With LAK on r2SCAN geometries, we obtain for a Zn atom (neighbours O at 1.92, 1.97 and 1.98 Å; nearest metal Zn at 2.82 Å; 2.09 Å from the defect) at an O vacancy (charge +1; the missing O was bonded to 1 In, 1 Ga and 2 Zn; nearest metals Ga at 1.6 Å, Zn at 2.1 Å, In at 2.3 Å, Zn at 2.7 Å and Ga at 3.4 Å) in amorphous InGaZnO4 (cooled at 270 K/ps) (remark: a learned potential made the glass; the structure isn't a minimum in HSE06; this form is never the stable one in HSE06) an integrated s spin density within the atom's PAW sphere of 0.021 electrons, a n_p↑ − n_p↓ within the atomic PAW sphere of 0.034 electrons and a d component of the site-projected spin magnetisation (PAW sphere) of 0.011 electrons.